Computed values

Calculations on a (001) slab of Ti2Zr2HfN5 (space group Immm, no. 71) (15.6 Å film) with HSE06 yield a calculated energy band gap of 0.00 eV.
With r²SCAN, we obtain for the (100) surface of CoPtNi2 (space group I4/mmm) (3.6 Å film) a calculated energy band gap of 0.00 eV.
With HSE06, we obtain for a (11-20) slab of Sn2V (space group P6422, no. 181) (11.3 Å film) a calculated energy band gap of 0.00 eV.
Calculations on LaIrSbO (space group P4/nmm) with r2SCAN+D3(BJ)-ATM yield a calculated energy band gap of 0.00 eV.
Calculations on a (10-10) slab of BiGaTe2 (space group R-3m, no. 166) (6.3 Å film) with HSE06 yield a calculated energy band gap of 0.00 eV.
With SCAN+rVV10, we obtain for a (010) slab of LuH2O2Cl (space group P21/m, no. 11) (3.5 Å film) a calculated energy band gap of 5.23 eV.
Calculations on PtPdAuGa (space group P4mm) with HSE12s yield a calculated energy band gap of 0.00 eV.
Calculations on the (010) surface of Y4Co4Ga (space group C2/m) (4.0 Å film) with HSE06 yield a calculated energy band gap of 0.00 eV.
Calculations on RhIrLaO6 (space group P312, no. 149) with optB88-vdW (remark: not the ground state) yield a calculated energy band gap of 0.00 eV.
Calculations on NiCo2Y3 (space group P4/mmm, no. 123) with HSE12s yield a calculated energy band gap of 0.00 eV.
With revM06, we obtain for Sr2SiGeH12 (space group R-3m) a calculated energy band gap of 3.86 eV.
With r²SCAN, we obtain for Sn3AgNi2Pd6 (space group C2/m, no. 12) a calculated energy band gap of 0.00 eV.
With HSE06, we obtain for a (100) slab of Mo8Ti (space group I4/mmm, no. 139) (9.4 Å film) a calculated energy band gap of 0.00 eV.
With LDA, we obtain for LiNaTeF6 (space group P312, no. 149) a calculated energy band gap of 3.52 eV.
With HSEsol, we obtain for a (11-20)-oriented film of Rb3HCl2 (about 9 Å thick ({110} on the underlying cubic axes), with K for the outermost Rb) a calculated energy band gap of 3.67 eV.
With r²SCAN, we obtain for a (0001)-oriented film of TiGe2 (about 11 Å thick) a calculated energy band gap of 0.00 eV.
Calculations on RuY2F2 (space group I4/mmm, no. 139) with PBEsol yield a calculated energy band gap of 0.00 eV.
With r²SCAN, we obtain for a (11-20) slab of Ga2CuPt4La (space group R-3m, no. 166) (4.2 Å film) a calculated energy band gap of 0.00 eV.
Calculations on RuNbP (space group Pnma, no. 62) with r²SCAN yield a calculated energy band gap of 0.00 eV.
Calculations on the (10-10) surface of Hf3PtAl3Ge2 (space group P-62m) (11.7 Å film) with HSE06 yield a calculated energy band gap of 0.00 eV.
With HSE06, we obtain for a (001) slab of In2AuYb (space group Cmcm, no. 63) (7.5 Å film) a calculated energy band gap of 0.00 eV.
With N12, we obtain for AlAuNiZr (space group P-3m1, no. 164) a calculated energy band gap of 0.00 eV.
Calculations on a (001) slab of UNa4O5 (space group I4/m, no. 87) (4.6 Å film) with HSE06 yield a calculated energy band gap of 4.05 eV.
With PBEsol+DMFT, we obtain for a (11-20) slab of CuCoSr2P2 (space group P-6m2, no. 187) (3.9 Å film) a calculated energy band gap of 0.42 eV.
With r²SCAN, we obtain for Mg2SeS (space group Fmm2, no. 42) a calculated energy band gap of 3.39 eV.
Calculations on a (11-20) slab of Al4ZnAs4Se (space group R3m, no. 160) (8.0 Å film) with rSCAN yield a calculated energy band gap of 1.60 eV.
With PBEsol+SOC, we obtain for MnSbTe (space group P21/c) a calculated energy band gap of 0.00 eV.
With HSE06, we obtain for MoHfS2TeSe (space group Imm2, no. 44) a calculated energy band gap of 0.00 eV.
Calculations on Sn2Au2CaSr (space group P-3m1, no. 164) with HSE06 yield a calculated energy band gap of 0.00 eV.
With HLE17, we obtain for ZrPt2Se4Te2 (space group Cm) (remark: doubtful: the gap is so narrow that the bands may be crossed or inverted) a calculated energy band gap of 0.08 eV.
With HSE06, we obtain for the (110) surface of HfIrSn (space group F-43m) (4.5 Å film) a calculated energy band gap of 0.00 eV.
Calculations on a (110) slab of CoRuTiGe (space group F-43m, no. 216) (8.4 Å film) with WC yield a calculated energy band gap of 0.00 eV.